DFT results

At the transition-state theory on rev-vdW-DF2//r2SCAN+rVV10 (no better than guessing on published processes) level, the initial uptake of MoCl5 after the inhibitor 1-octanethiol (100 Pa; a layer with a one-molecule gap in each cell wherever it stays) on clean Mo(110) vs. a-Si$_3$N$_4$, σ(NH$_2$) = 4.3 nm⁻², σ(NH) = 4.3 nm⁻² (precursor partial pressure 10 Pa) (remark: this method missed its lab check on sticking probabilities; first steps on ideal surfaces, not a film's selectivity; one patch of a glass that a learned potential made; the slab has a lower form; this approach missed its lab check on selectivity; uptake on Mo(110) is rough; uptake on Si3N4 may be too high) shows a decadic logarithm of the uptake rate ratio r(Mo(110))/r(Si$_3$N$_4$) at 250 °C of -5.2 and a decadic logarithm of the uptake rate ratio r(Mo(110))/r(Si$_3$N$_4$) at 400 °C of -4.6.